First-principles data

[transition-state theory on rev-vdW-DF2//r2SCAN+rVV10] bare C54-TiSi2(001), reaction MoCl5 → MoCl5* (between the inhibitors) at a full inhibitor layer of butylphosphonic acid (bound by BuPO3H2 → PC4H10O3* + H*; 3.8 per nm²), 1.57 nm² cell, gas at 10 Pa (remark: not checked against measurements; each molecule is taken to wait as the bound ion; from a constrained structure, not a true saddle; the adsorbed precursor is ionized, so this holds only at about one per cell; the product can fall back, so it assumes a further step that takes 1 s; the slab has a lower form; the top may be a constrained point on the way into the layer; with estimated vibrations): log10 of the net turnover frequency in s⁻¹ at 250 °C, neglecting competing reactions = -5.6, log10 of the net turnover frequency in s⁻¹ at 400 °C, neglecting competing reactions = -6.3, log10 of the net turnover frequency in s⁻¹ at 550 °C, neglecting competing reactions = -8.0